Crystal & Symmetry & System & Theory & Remark & Result \\
\hline
carbon & No. 227 & chlorine on a lattice site ($\mathrm{Cl_{C}}$), charge 0, spin 3/2, about C2v symmetry, nucleus: C with 4 C at 1.51 to 1.58 Å, 3.2 Å from the atom with the most spin, mean of 4 alike & HSE06 & the ground state is unsure & principal ¹³C hyperfine coupling constant of smallest magnitude 7.32 MHz; A(¹³C) principal value (second largest in magnitude) 7.76 MHz; principal ¹³C hyperfine coupling constant of largest magnitude 8.96 MHz; core spin-polarisation contribution to the ¹³C Fermi contact term 0.65 MHz \\
gas-phase reaction Ir(EtCp)(cod) → Ir(cyclo[C(CH2)CHCHCHCH])(cod) + CH3 & - & cod: 1,5-cyclooctadiene & r2SCAN-D4//PBE0-D3(BJ) & not checked against measurements & 298 K enthalpy of reaction 295.5 kJ mol⁻¹ \\
gas-phase ligand exchange between Nb(CH$_{3}$)$_{3}$Cl$_{2}$ and Al(CH$_{3}$)$_{3}$ to form Nb(CH$_{3}$)$_{4}$Cl and Al(CH$_{3}$)$_{2}$Cl & - & - & CCSD(T)//ωB97X-D3(BJ) & not checked against measurements & H(products) − H(reactants) at 298 K 12.5 kJ mol⁻¹ \\
substitutional Nb on the Hf site in the TiN(001)/m-HfO$_{2}$(010)/TiN(001) metal–insulator–metal stack & - & interface 1, m-HfO$_{2}$ side, 3.1 Å from the electrode's surface plane, site bonded to 7 O, 9.4×10¹³ /cm² & LAK & one site in one model; includes another atom's leaving its site & Bader charge transfer from defect to electrode, in electrons gained by the electrode -0.05; Bader partial charge of Nb 2.53 e \\
Hf$_{5}$Pd$_{9}$P$_{7}$ & No. 38 & structure optimized with r2SCAN, axes chosen so that b > c > a & r2SCAN & - & ballistic conductance per unit area across the (111) plane 0.160 ×10¹⁵ S/m² \\
adsorbed SiCl$_{2}$ on Si-terminated NbSi$_{2}$(10-12) & - & - & rev-vdW-DF2 & - & ΔE$_{ZPE}$,ads 0.04 eV; net adsorbate charge (Bader partitioning of the electron density) -0.21 e; adsorption-induced work function change at a coverage of one adsorbate per 1.53 nm² 0.12 eV; highest-frequency harmonic mode of the adsorbate 511 1/cm \\
an isolated pair of neutral Ni and Ba atoms & - & lowest electronic state found, relative to the separate atoms & scalar-relativistic LDA & not checked against measurements & V(r = 1.3 Å) 30.54 eV; V(r = 1.4 Å) 17.25 eV; V(r = 1.5 Å) 8.807 eV; V(r = 1.6 Å) 3.480 eV; V(r = 1.8 Å) -1.805 eV; V(r = 2 Å) -3.580 eV \\
gas-phase dissociative electron attachment e⁻ + MoCl4(NEt2) → MoCl3(NEt2)⁻ + Cl & - & - & r2SCAN-D4//ωB97X-D3(BJ) & not checked against measurements & thermochemical threshold E$_{th}$(0 K) 0.65 eV \\
Zn_Si substitutional defect at the (110) twin boundary of MnP-type NiSi & - & solute coverage of 1.47 nm⁻² & RPBE & not checked against measurements & E$_{seg}$ at the most stable site vs. the same site type in bulk NiSi (negative if bound) -0.32 eV \\
zinc oxide & - & manganese-on-zinc substitution ($\mathrm{Mn_{Zn}}$), charge +1, spin 2, about Cs symmetry, nucleus: Zn with 4 O at 1.95 to 2.00 Å, 3.32 Å from the atom with the most spin, mean of 2 alike & PBEsol on HSE06 geometries & - & ⁶⁷Zn electric quadrupole coupling e²qQ/h 10.7 MHz; spin density integrated over the atom's Voronoi cell 0.011 electrons \\
on Rh(211), the step BH$_{2}$OC(CH$_{3}$)(CHC(CH$_{3}$)(O))(a) → acac(a) + BH$_{2}$(a) & - & acac: acetylacetonate & RPBE//rev-vdW-DF2 & - & E$_{a}$ from the adsorbed reactant 0.69 eV; E$_{TS}$ − E(gas-phase reactant) 0.23 eV \\
hydroxylated α-cristobalite SiO$_{2}$(101) with 4.9 single silanols per nm² & - & reaction Ga-O-H* + Hf(NMe2)4 → Ga-O-Hf(NMe2)3* + HNMe2 (next cycle's ligand exchange; following O-H* + GaMe3 → O-GaMe2* + CH4 and then O-GaMe2* + H2O → O-GaMe(OH)* + CH4 and then O-GaMe(OH)* + H2O → O-Ga(OH)2* + CH4; the grafted Ga is bonded to one O and one OH of the surface), cell cross-section 1.63 nm² parallel to the surface & rev-vdW-DF2//r2SCAN+rVV10 & not checked against measurements & E$_{rxn}$ at the most stable site found (separated products vs. separated reactants) -1.60 eV \\
the sublimation 1/2 Zn2(C6H12NS2)4(s) → ZnC12H24N2S4(g) (C6H12NS2 has SMILES CCN(C(=S)[S-])C(C)C) & - & molecular crystal, space group P21/c, 2 formula units per primitive cell & rev-vdW-DF2 & this method missed its lab check on differences between like compounds; probably too high, as the crystal has no thermal expansion or disorder & Δ$_{sub}$S at 298 K and 1 bar 264 J/(mol K) \\
surface reaction CCCHCHCC_ads → CCHCHCC_ads + C$_{ads}$ over Mo(111) & - & - & RPBE//rev-vdW-DF2 & not checked against measurements & reaction energy for separately adsorbed reactants and products 0.61 eV \\
amorphous Al$_{2}$O$_{3}$ with 7.2×10¹⁴ OH/cm² & - & reaction [C6H6N]* + MoCl5 → Cl* + [C6H6N]MoCl4 at a full inhibitor layer of aniline (bound by aniline + OH* → C6H6N* + H2O; 4.5 per nm²), A = 1.11 nm², P = 10 Pa & transition-state theory on rev-vdW-DF2//r2SCAN+rVV10 & not checked against measurements; a higher saddle may lie on the way; from a constrained structure, not a true saddle; one patch of a glass that a learned potential made; the constraint may raise the top; the slab has a lower form; with estimated vibrations & log10(net TOF / s⁻¹) at 250 °C, without competing reactions -24.6; log10(net TOF / s⁻¹) at 400 °C, without competing reactions -19.6; log10(net TOF / s⁻¹) at 550 °C, without competing reactions -16.5 \\
reaction Ru(chd)(CO)2* → Ru(CO)2* + chd* on Ru(10-15) & - & chd: 1,3-cyclohexadiene & rev-vdW-DF2 & this method puts whole depositions too far uphill & reaction energy for separately adsorbed reactants and products -0.26 eV \\
H_O (one H on an O site) in amorphous In-Ga-Zn oxide with In:Ga:Zn = 3:1:1 & - & site-averaged, Fermi level at the conduction band minimum (n-type limit), ½O$_{2}$ and ½H$_{2}$ references & HSE06 (relaxed in HSE06) & a learned potential made the glass; not checked against measurements; some of its traps are shallow in r2SCAN, and may ionise in a larger cell & E$_{f}$ (q = -1) 4.70 eV \\
the gas-phase reaction SeMe(NiPr2) → SeMe + NiPr2 & - & - & a collision-limit estimate on ωB97M-V//PBE0-D3(BJ) & not checked against measurements & upper-limit estimate of log10(k$_{∞}$ / s⁻¹) at T = 200 °C -1.6; upper-limit estimate of log10(k$_{∞}$ / s⁻¹) at T = 300 °C 2.0; upper-limit estimate of log10(k$_{∞}$ / s⁻¹) at T = 400 °C 4.6 \\
(2×1)-reconstructed Ge(100) carrying one Cl on every dimer atom & - & etch step (*Ge)2GeCl2 → the surface without it + GeCl2(g) (GeCl2 leaving; once the site has reacted with 1 HCl), simulation cell with a 1.28 nm² cross-section parallel to the surface & rev-vdW-DF2//r2SCAN+rVV10 & not checked against measurements; includes the strain of a crowded layer & reaction energy to the adsorbed products, before desorption 0.44 eV \\
short-circuited WN(0001)/Al$_{0.67}$Sc$_{0.33}$N(0001)/WN(0001) capacitor with a wurtzite film and N-terminated electrodes & - & 8 cation planes thick, ordered alloy with zigzag chains of the rarer cation, NiAs-type WN strained to fit the film, abrupt single-domain model, at the interface that the polarization points toward & r2SCAN+rVV10 & not checked against measurements; an electrode reconstructed & areal density of Sc(film)–W(electrode) contacts 10.9 per nm²; shortest contact distance between film Sc and electrode W atoms 3.18 Å; average Sc(film)–W(electrode) bond length 3.55 Å; areal density of Al(film)–W(electrode) contacts 3.6 per nm²; shortest contact distance between film Al and electrode W atoms 3.31 Å; average Al(film)–W(electrode) bond length 3.31 Å \\
solid Ru(C5H4Br)(C5H5) (C5H4Br has SMILES Brc1ccc[cH-]1) & - & molecular crystal, space group P21/m, 2 formula units per primitive cell & r2SCAN-D4//rev-vdW-DF2 & the same calculation in rev-vdW-DF2 missed its lab check on differences between like compounds; melting and decomposition are ignored; this method overstates metal-organics' vapor pressures, on average over tenfold & log₁₀[p$_{vap}$(25 °C)/Pa] 1.3; log₁₀[p$_{vap}$(75 °C)/Pa] 3.3; log₁₀[p$_{vap}$(125 °C)/Pa] 4.9; sublimation temperature at 1 Torr vapor pressure 317 K \\
Cl-covered Si(001)-2×1 & - & reaction GeH2(g) + Cl* → GeH2Cl* (insertion in a surface bond) at a surface Ge atom next to Ge, 2.36 nm² cell & transition-state theory on ωB97M-V//r2SCAN+rVV10 with a CCSD(T) cluster correction & not checked against measurements; a barrierless path may exist & log10 k$_{ads}$→TS (k in s⁻¹) at 800 °C 11.8; log10 k$_{ads}$→TS (k in s⁻¹) at 1000 °C 11.9 \\
polar orthorhombic (Pca21) HfO2 with Cr on 18.8% of the cation sites and compensating vacancies on 4.69% of the O sites & - & stress-free, one quasi-random Hf26Cr6O61 cell & PBEsol & not checked against measurements; uncertain, as one strain is very soft & Hill-averaged bulk modulus 162 GPa; VRH shear modulus 79 GPa \\
gas-phase ion-pair formation e⁻ + SiCl2(NCMe) → SiCl2⁻ + MeCN⁺ + e⁻ & - & NCMe: acetonitrile & r2SCAN-D4//ωB97X-D3(BJ) & not checked against measurements & thermochemical threshold E$_{th}$(0 K) 10.84 eV \\